DFT results

When Au substituting for Ge in Ag2GeSiTe4 [Fmm2] (1 in 4) is calculated with r2SCAN (remark: doubtful), the substitution energy E_sub is -0.07 eV.
We ran LDA on Al3 Cu2 Ni1 Zr3 [P31m] and found that its density of electronic states g(E) within roughly 0.4 eV on either side of the Fermi level is 0.602 states/eV per atom.